Relaxed structures from a DFT study of interstitial Ru at the 90° Shockley partial in Si (Fd-3m)

They can include metastable forms and reference structures, such as a clean host or a free molecule. Learned potentials proposed many of the starting structures, and made any amorphous part.

The defect in the dipole's cell (RuSi576), relaxed in r2SCAN:
577
Lattice="18.8433 -18.9121 -0.0004 21.0148 18.9121 -0.0003 0 0 15.3992" pbc="T T T"
Si 16.46 -12.985 0.042
Si 23.084 -12.992 0.044
Si 18.674 -12.201 0.037
Si 25.257 -12.16 0.038
Si 11.929 -9.85 0.028
Si 7.475 -6.656 0.049
Si 9.705 -5.787 0.045
Si 31.788 -2.831 0.023
Si 30.735 3.363 0.037
Si 30.719 5.786 0.03
Si 32.95 6.663 0.04
Si 26.254 9.059 0.004
Si 28.494 9.857 0.03
Si 15.168 12.171 0.028
Si 21.753 12.212 0.034
Si 17.341 13.005 0.033
Si 23.969 12.999 0.045
Si 21.01 -16.151 0.096
Si 16.56 -15.345 0.08
Si 9.695 -3.372 0.066
Si 5.067 -2.748 0.104
Si 35.364 2.766 0.088
Si 8.648 2.897 0.128
Si 4.342 3.568 0.099
Si 17.239 15.359 0.078
Si 23.871 15.359 0.085
Si 19.418 16.165 0.088
Si 31.584 -0.505 0.216
Si 37.958 -0.388 0.176
Si 2.487 0.404 0.184
Si 35.703 0.41 0.218
Si 4.742 -0.392 0.255
Si 9.092 0.619 0.53
Si 11.36 0.628 1.425
Si 28.619 -0.588 1.734
Si 15.739 -0.397 1.697
Si 26.375 -3.629 1.821
Si 13.146 -3.474 1.825
Si 19.89 -3.544 1.837
Si 28.567 -2.929 1.845
Si 15.445 -2.742 1.823
Si 22.123 -2.738 1.834
Si 22.375 -0.386 1.793
Si 17.999 0.395 1.766
Si 24.621 0.409 1.753
Si 18.283 2.743 1.822
Si 24.962 2.751 1.841
Si 11.777 2.91 1.786
Si 27.264 3.488 1.843
Si 13.991 3.594 1.806
Si 20.519 3.55 1.838
Si 14.055 5.933 1.846
Si 21.938 -9.854 1.92
Si 15.293 -9.837 1.926
Si 28.517 -9.8 1.871
Si 17.524 -9.055 1.917
Si 24.131 -9.053 1.913
Si 30.746 -6.812 1.895
Si 17.554 -6.692 1.878
Si 24.139 -6.715 1.876
Si 26.34 -5.955 1.859
Si 32.904 -5.958 1.946
Si 13.083 -5.854 1.878
Si 19.786 -5.902 1.873
Si 20.63 5.909 1.872
Si 27.334 5.866 1.894
Si 16.26 6.703 1.867
Si 22.863 6.701 1.884
Si 9.685 6.796 1.863
Si 16.282 9.047 1.903
Si 22.898 9.064 1.918
Si 11.906 9.788 1.875
Si 25.13 9.849 1.932
Si 18.477 9.855 1.914
Si 17.697 -16.142 2.013
Si 19.893 -15.351 2.013
Si 13.091 -13.012 1.972
Si 19.785 -12.996 1.968
Si 15.318 -12.207 1.96
Si 21.981 -12.205 1.963
Si 10.813 -9.026 1.954
Si 10.826 -6.621 1.957
Si 6.319 -5.887 1.978
Si 32.8 -3.619 1.986
Si 6.246 -3.514 2.015
Si 34.95 -2.753 1.996
Si 8.466 -2.649 2.026
Si 31.948 2.685 2.008
Si 5.44 2.768 2.034
Si 34.179 3.53 2.001
Si 7.568 3.659 2.041
Si 7.507 5.99 1.97
Si 29.597 6.623 1.95
Si 29.61 9.03 1.953
Si 18.44 12.21 1.951
Si 25.107 12.219 1.964
Si 20.638 13.004 1.963
Si 20.533 15.36 2.004
Si 22.732 16.152 2.016
Si 1.418 -0.399 2.102
Si 34.569 -0.408 2.139
Si 39.027 0.412 2.092
Si 5.811 0.421 2.203
Si 32.252 0.336 2.278
Si 8.089 -0.311 2.389
Si 12.374 -0.305 3.421
Si 14.667 0.404 3.597
Si 25.4 -2.755 3.748
Si 12.023 -2.646 3.741
Si 19.065 -0.4 3.704
Si 25.659 -0.402 3.675
Si 21.313 0.41 3.721
Si 27.912 0.378 3.687
Si 14.997 2.747 3.723
Si 17.22 3.537 3.749
Si 10.774 3.758 3.736
Si 18.635 -9.844 3.847
Si 25.222 -9.828 3.843
Si 20.849 -9.052 3.841
Si 27.419 -9.054 3.8
Si 14.167 -9.048 3.847
Si 14.195 -6.667 3.808
Si 20.875 -6.694 3.804
Si 27.415 -6.735 3.786
Si 29.635 -6.058 3.79
Si 16.449 -5.903 3.798
Si 23.088 -5.893 3.798
Si 29.639 -3.754 3.757
Si 16.546 -3.54 3.756
Si 23.181 -3.537 3.766
Si 18.806 -2.752 3.759
Si 28.373 2.706 3.787
Si 21.603 2.76 3.763
Si 23.865 3.551 3.771
Si 17.325 5.894 3.786
Si 23.969 5.913 3.807
Si 10.78 6.063 3.776
Si 13.001 6.733 3.777
Si 19.539 6.699 3.8
Si 26.223 6.681 3.823
Si 13.005 9.051 3.801
Si 19.572 9.058 3.833
Si 15.195 9.844 3.826
Si 21.787 9.851 3.847
Si 21.011 -16.152 3.944
Si 16.553 -15.35 3.928
Si 16.454 -12.99 3.891
Si 23.084 -12.993 3.894
Si 18.67 -12.204 3.886
Si 25.256 -12.161 3.889
Si 11.928 -9.847 3.879
Si 7.475 -6.657 3.897
Si 9.705 -5.788 3.894
Si 9.695 -3.372 3.915
Si 31.756 -2.871 3.947
Si 35.354 2.758 3.935
Si 30.723 3.39 3.912
Si 4.343 3.567 3.948
Si 30.714 5.803 3.893
Si 32.948 6.666 3.894
Si 26.254 9.06 3.854
Si 28.495 9.856 3.879
Si 15.161 12.182 3.865
Si 21.755 12.211 3.881
Si 17.336 13.008 3.877
Si 23.97 12.998 3.894
Si 17.222 15.361 3.914
Si 23.873 15.358 3.932
Si 19.406 16.163 3.926
Si 5.069 -2.749 3.952
Si 37.93 -0.393 4.005
Si 2.492 0.404 4.029
Si 35.659 0.396 4.045
Si 8.649 2.897 3.978
Si 4.747 -0.393 4.103
Si 31.277 -0.597 4.31
Si 9.094 0.619 4.379
Si 11.36 0.629 5.274
Si 29.063 -0.629 5.394
Si 15.738 -0.396 5.55
Si 22.381 -0.387 5.646
Si 17.999 0.395 5.622
Si 24.631 0.409 5.622
Si 11.776 2.91 5.635
Si 28.52 -9.8 5.721
Si 30.735 -6.791 5.721
Si 17.555 -6.692 5.729
Si 24.158 -6.697 5.727
Si 13.083 -5.853 5.729
Si 19.786 -5.902 5.725
Si 26.363 -5.929 5.708
Si 26.42 -3.592 5.678
Si 13.145 -3.473 5.675
Si 19.89 -3.543 5.691
Si 28.637 -2.916 5.663
Si 15.444 -2.741 5.673
Si 22.124 -2.738 5.69
Si 18.284 2.744 5.673
Si 24.962 2.756 5.696
Si 27.26 3.509 5.72
Si 13.991 3.593 5.656
Si 20.52 3.551 5.691
Si 14.055 5.93 5.696
Si 20.63 5.91 5.723
Si 16.259 6.704 5.712
Si 22.863 6.701 5.736
Si 9.687 6.797 5.713
Si 16.282 9.048 5.744
Si 11.904 9.805 5.72
Si 13.092 -13.015 5.822
Si 19.787 -12.994 5.816
Si 15.319 -12.208 5.811
Si 21.984 -12.199 5.812
Si 15.293 -9.838 5.776
Si 21.945 -9.846 5.77
Si 17.524 -9.055 5.768
Si 10.814 -9.023 5.806
Si 24.14 -9.04 5.763
Si 10.826 -6.619 5.808
Si 32.912 -5.976 5.798
Si 6.319 -5.887 5.827
Si 27.331 5.882 5.754
Si 7.509 5.991 5.82
Si 29.595 6.635 5.81
Si 29.609 9.038 5.808
Si 22.898 9.064 5.769
Si 25.13 9.848 5.783
Si 18.477 9.855 5.76
Si 18.441 12.21 5.795
Si 25.107 12.219 5.814
Si 20.639 13.004 5.808
Si 20.533 15.359 5.843
Si 17.697 -16.142 5.857
Si 19.894 -15.349 5.859
Si 32.85 -3.642 5.853
Si 6.247 -3.515 5.864
Si 34.984 -2.757 5.858
Si 8.467 -2.649 5.875
Si 1.414 -0.4 5.938
Si 39.02 0.409 5.919
Si 31.958 2.663 5.861
Si 5.442 2.768 5.883
Si 34.182 3.525 5.851
Si 7.569 3.66 5.89
Si 22.731 16.152 5.859
Si 34.615 -0.41 6.007
Si 5.816 0.422 6.05
Si 8.092 -0.312 6.237
Si 32.326 0.316 6.167
Si 12.369 -0.304 7.271
Si 28.062 0.311 7.381
Si 14.661 0.405 7.447
Si 25.759 -0.396 7.497
Si 27.422 -9.05 7.649
Si 27.423 -6.73 7.636
Si 29.643 -6.057 7.637
Si 16.449 -5.901 7.648
Si 23.097 -5.885 7.648
Si 29.648 -3.753 7.608
Si 16.544 -3.539 7.605
Si 23.201 -3.529 7.615
Si 18.804 -2.75 7.609
Si 25.426 -2.74 7.599
Si 12.021 -2.646 7.591
Si 19.075 -0.399 7.557
Si 21.33 0.41 7.579
Si 14.996 2.747 7.573
Si 28.402 2.662 7.621
Si 21.605 2.761 7.616
Si 17.218 3.54 7.598
Si 23.868 3.549 7.628
Si 10.774 3.757 7.586
Si 17.324 5.897 7.634
Si 10.78 6.062 7.626
Si 13 6.737 7.624
Si 19.538 6.701 7.649
Si 13.004 9.056 7.644
Si 16.461 -12.985 7.74
Si 23.085 -12.991 7.743
Si 18.675 -12.199 7.735
Si 25.257 -12.158 7.738
Si 11.93 -9.846 7.728
Si 18.64 -9.84 7.697
Si 25.226 -9.825 7.692
Si 14.169 -9.046 7.697
Si 20.854 -9.047 7.69
Si 7.474 -6.653 7.749
Si 14.195 -6.666 7.658
Si 20.883 -6.689 7.653
Si 9.704 -5.786 7.745
Si 30.721 5.802 7.742
Si 23.969 5.913 7.66
Si 26.222 6.685 7.681
Si 32.953 6.668 7.743
Si 19.571 9.059 7.681
Si 26.253 9.064 7.709
Si 15.202 9.829 7.674
Si 21.786 9.852 7.696
Si 28.493 9.862 7.732
Si 15.174 12.161 7.709
Si 21.755 12.211 7.729
Si 17.346 12.999 7.726
Si 23.97 12.999 7.742
Si 21.012 -16.151 7.791
Si 16.563 -15.344 7.776
Si 9.694 -3.371 7.766
Si 31.779 -2.889 7.797
Si 5.068 -2.749 7.799
Si 35.368 2.762 7.783
Si 8.648 2.896 7.828
Si 30.735 3.387 7.756
Si 4.344 3.569 7.796
Si 17.254 15.351 7.766
Si 23.871 15.358 7.778
Si 19.429 16.161 7.776
Si 4.748 -0.392 7.945
Si 37.968 -0.392 7.851
Si 2.497 0.405 7.866
Si 35.718 0.407 7.889
Si 31.339 -0.608 8.178
Si 9.09 0.618 8.231
Si 11.357 0.628 9.126
Si 29.103 -0.604 9.236
Si 15.734 -0.396 9.396
Si 26.444 -3.577 9.531
Si 13.144 -3.472 9.524
Si 19.894 -3.538 9.535
Si 28.665 -2.891 9.515
Si 15.442 -2.741 9.523
Si 22.129 -2.732 9.531
Si 22.431 -0.385 9.49
Si 17.992 0.398 9.466
Si 24.71 0.4 9.46
Si 18.281 2.746 9.522
Si 24.98 2.75 9.545
Si 11.776 2.909 9.486
Si 13.99 3.595 9.506
Si 20.517 3.553 9.54
Si 14.054 5.933 9.545
Si 15.297 -9.833 9.625
Si 21.95 -9.841 9.62
Si 28.521 -9.798 9.57
Si 17.528 -9.051 9.616
Si 24.145 -9.033 9.612
Si 30.743 -6.793 9.566
Si 17.559 -6.689 9.578
Si 24.167 -6.689 9.577
Si 32.929 -6.001 9.639
Si 13.082 -5.852 9.578
Si 19.791 -5.898 9.573
Si 26.373 -5.917 9.556
Si 27.283 3.479 9.558
Si 20.628 5.912 9.572
Si 27.342 5.862 9.596
Si 16.26 6.701 9.564
Si 22.861 6.703 9.586
Si 9.686 6.798 9.563
Si 16.284 9.044 9.597
Si 22.896 9.066 9.619
Si 11.906 9.804 9.568
Si 18.48 9.852 9.611
Si 25.127 9.853 9.635
Si 18.446 12.205 9.645
Si 17.707 -16.138 9.706
Si 19.902 -15.344 9.709
Si 13.101 -13.008 9.671
Si 19.793 -12.989 9.666
Si 15.326 -12.203 9.659
Si 21.989 -12.195 9.661
Si 10.814 -9.022 9.655
Si 10.825 -6.618 9.658
Si 6.317 -5.885 9.679
Si 32.892 -3.676 9.682
Si 6.243 -3.513 9.715
Si 35.011 -2.763 9.698
Si 8.464 -2.649 9.726
Si 31.978 2.667 9.703
Si 5.439 2.768 9.733
Si 34.196 3.533 9.698
Si 7.567 3.66 9.74
Si 7.508 5.991 9.669
Si 29.599 6.635 9.656
Si 29.61 9.038 9.656
Si 25.104 12.222 9.665
Si 20.643 13.001 9.658
Si 20.542 15.356 9.697
Si 22.738 16.152 9.711
Si 1.439 -0.398 9.783
Si 34.683 -0.408 9.833
Si 39.061 0.417 9.758
Si 5.806 0.421 9.902
Si 32.423 0.332 9.979
Si 8.085 -0.311 10.089
Si 12.37 -0.305 11.121
Si 28.114 0.31 11.292
Si 14.662 0.405 11.296
Si 29.704 -3.738 11.441
Si 25.412 -2.732 11.437
Si 12.021 -2.646 11.441
Si 19.073 -0.398 11.392
Si 25.79 -0.395 11.378
Si 21.326 0.41 11.402
Si 14.996 2.748 11.423
Si 17.217 3.541 11.45
Si 10.773 3.757 11.436
Si 18.642 -9.837 11.546
Si 25.228 -9.822 11.541
Si 14.171 -9.044 11.546
Si 20.856 -9.045 11.539
Si 27.425 -9.043 11.497
Si 14.196 -6.664 11.507
Si 20.885 -6.687 11.502
Si 27.43 -6.721 11.483
Si 29.651 -6.045 11.479
Si 16.45 -5.9 11.496
Si 23.098 -5.883 11.496
Si 16.546 -3.538 11.453
Si 23.192 -3.525 11.457
Si 18.806 -2.749 11.455
Si 28.415 2.667 11.483
Si 21.607 2.76 11.46
Si 23.871 3.547 11.471
Si 17.323 5.897 11.487
Si 23.97 5.911 11.506
Si 10.78 6.062 11.475
Si 12.999 6.737 11.475
Si 19.537 6.701 11.501
Si 26.225 6.678 11.521
Si 13.005 9.056 11.493
Si 19.57 9.059 11.535
Si 15.204 9.827 11.527
Si 21.785 9.853 11.548
Si 21.011 -16.15 11.644
Si 16.573 -15.338 11.625
Si 16.467 -12.98 11.589
Si 23.086 -12.99 11.593
Si 18.68 -12.196 11.585
Si 25.258 -12.156 11.588
Si 11.933 -9.843 11.577
Si 7.473 -6.654 11.598
Si 9.704 -5.787 11.594
Si 9.693 -3.371 11.616
Si 31.846 -2.907 11.614
Si 35.382 2.768 11.629
Si 30.747 3.393 11.596
Si 4.343 3.569 11.648
Si 30.727 5.805 11.586
Si 32.958 6.672 11.591
Si 26.254 9.059 11.553
Si 28.493 9.859 11.58
Si 15.18 12.157 11.563
Si 21.753 12.213 11.583
Si 17.351 12.996 11.575
Si 23.968 13.001 11.595
Si 17.257 15.347 11.619
Si 23.871 15.36 11.634
Si 19.433 16.16 11.627
Si 5.067 -2.748 11.653
Si 38.017 -0.388 11.684
Si 2.486 0.404 11.73
Si 35.793 0.419 11.705
Si 8.647 2.897 11.677
Si 4.741 -0.392 11.804
Si 31.49 -0.615 11.933
Si 9.089 0.618 12.08
Si 29.337 -0.684 13.005
Si 11.357 0.628 12.975
Si 15.74 -0.396 13.245
Si 28.614 -2.951 13.314
Si 22.391 -0.384 13.324
Si 18.001 0.395 13.312
Si 24.647 0.401 13.287
Si 11.775 2.91 13.335
Si 28.521 -9.799 13.417
Si 30.748 -6.791 13.407
Si 17.558 -6.688 13.426
Si 24.158 -6.698 13.426
Si 13.083 -5.853 13.428
Si 19.789 -5.898 13.421
Si 26.361 -5.923 13.402
Si 26.399 -3.587 13.364
Si 13.145 -3.473 13.374
Si 19.892 -3.54 13.384
Si 15.445 -2.741 13.372
Si 22.125 -2.734 13.379
Si 18.284 2.745 13.37
Si 24.972 2.746 13.392
Si 27.275 3.485 13.406
Si 13.99 3.594 13.356
Si 20.52 3.55 13.387
Si 14.054 5.932 13.395
Si 20.63 5.91 13.421
Si 27.336 5.865 13.442
Si 16.259 6.704 13.417
Si 22.863 6.701 13.434
Si 9.687 6.797 13.412
Si 11.906 9.804 13.417
Si 13.11 -12.997 13.52
Si 19.789 -12.993 13.517
Si 15.333 -12.195 13.509
Si 21.985 -12.199 13.512
Si 15.3 -9.828 13.475
Si 21.945 -9.846 13.469
Si 10.814 -9.024 13.504
Si 17.53 -9.049 13.466
Si 24.14 -9.041 13.461
Si 10.826 -6.62 13.507
Si 32.933 -5.997 13.493
Si 6.317 -5.886 13.529
Si 32.874 -3.674 13.539
Si 35.005 -2.764 13.548
Si 32.002 2.689 13.53
Si 34.21 3.551 13.546
Si 7.509 5.992 13.519
Si 29.596 6.629 13.501
Si 16.282 9.048 13.453
Si 29.61 9.034 13.504
Si 22.897 9.064 13.468
Si 25.129 9.848 13.482
Si 18.478 9.855 13.464
Si 18.442 12.209 13.503
Si 25.105 12.219 13.514
Si 20.639 13.005 13.513
Si 17.7 -16.14 13.561
Si 19.896 -15.348 13.562
Si 6.244 -3.514 13.566
Si 8.465 -2.649 13.577
Si 34.784 -0.399 13.641
Si 39.027 0.412 13.638
Si 5.44 2.768 13.584
Si 7.568 3.66 13.59
Si 20.535 15.361 13.555
Si 22.732 16.154 13.567
Si 1.418 -0.397 13.651
Si 32.586 0.384 13.708
Si 5.808 0.422 13.754
Si 8.086 -0.311 13.939
Si 12.373 -0.305 14.97
Si 27.905 0.325 15.146
Si 14.666 0.405 15.145
Ru 29.549 -1.494 15.209
Si 19.072 -0.4 15.246
Si 25.668 -0.399 15.213
Si 27.422 -9.053 15.345
Si 27.41 -6.731 15.333
Si 16.449 -5.902 15.347
Si 23.088 -5.892 15.345
Si 29.611 -3.836 15.298
Si 16.546 -3.539 15.304
Si 23.183 -3.536 15.308
Si 18.806 -2.751 15.306
Si 25.399 -2.747 15.292
Si 12.023 -2.646 15.291
Si 21.323 0.409 15.258
Si 28.391 2.644 15.321
Si 14.997 2.748 15.272
Si 21.604 2.759 15.31
Si 17.219 3.539 15.299
Si 23.866 3.548 15.317
Si 10.774 3.758 15.286
Si 17.324 5.896 15.337
Si 10.78 6.063 15.325
Si 13 6.737 15.324
Si 19.539 6.7 15.35
Si 13.004 9.057 15.344
Si 18.637 -9.841 15.396
Si 25.223 -9.826 15.391
Si 20.85 -9.051 15.389
Si 14.168 -9.048 15.396
Si 14.195 -6.667 15.357
Si 20.876 -6.693 15.351
Si 29.655 -6.119 15.353
Si 23.97 5.911 15.355
Si 26.224 6.679 15.37
Si 19.571 9.058 15.385
Si 15.199 9.837 15.384
Si 21.786 9.852 15.397
